Formula & System & Theory & Remark & Reactive adsorption energy from the gas (negative if exothermic) [eV] \\
\hline
SiMe3(OMe) adsorbed on bare Si(100), with buckled dimers (p(2×2)) & coverage 0.85 per nm², reacted: split into SiC3H9O (on Si) and CH3 (on Si), 1 C-O bond opened & RPBE-D3//r²SCAN+rVV10 & the same calculation in r2SCAN+rVV10 missed its lab check; other products may be lower & -3.69 \\